Calculated properties

We ran SCAN on NaCu2VS4 (P-42m) (on the lattice of NaCu2VSe4) and found that its average electron effective mass is 2.85 m_0.
When HgS (P3m1) is calculated with r2SCAN, the density is 7.414 g/cc, the average distance from each atom to its closest neighbor is 2.567 Å, the cell parameter a is 4.193 Å, the c-axis lattice parameter is 47.92 Å and the average distance from the Hg site to its 4 nearest neighbors is 2.567 Å. Experimentally, HgS (cinnabar, P3121) has a density of 8.18 g/cm³ (typical value for natural mineral).
We ran r2SCAN on tetragonal AlW6Nb (P4/mmm) (+0.8% biaxial strain in the (001) plane) and found that its cell parameter a is 4.522 Å, its c-axis lattice parameter is 6.320 Å, its density is 15.71 g/cc, its average distance from each atom to its closest neighbor is 2.754 Å, its shortest Nb–neighbor distance in the first coordination shell is 2.750 Å and its longest Nb bond length in the first coordination shell is 2.750 Å.
When monoclinic Mo2NbS3Se3 (Cm) is calculated with mTASK, the electronic DOS in a window of about ±0.2 eV centered on the Fermi energy is 0.283 states/eV per atom.